According to rev-vdW-DF2//r²SCAN+rVV10, the reaction HfCl4 → HfCl3* + Cl* at a full inhibitor layer of imidazole (bound by imidazole + OH* → C3H3N2* + H2O; 3.3 per nm²) on amorphous HfO2 with 6.7 OH per nm² (1.19 nm² cell) (remark: not checked against measurements; from a constrained structure, not a true saddle; one patch of a glass that a learned potential made) has a TS energy relative to separated reactants of -1.16 eV, an activation barrier relative to the adsorbed state of 0.76 eV and a shift of the transition-state energy by the inhibitor, inhibited less uninhibited surface, each at its best site of 0.61 eV.